Simulation summary

crystal  space group  case  theory  atomic volume [Å³/atom]
La₂CoNi₇Zn₂  P6̄m2  (0001)-plane biaxial strain: +2%  PBEsol  15
Sn₃SeTe₂  P3̄m1  external pressure of 1 GPa  CHGNet 0.3.0 (machine-learned potential)  30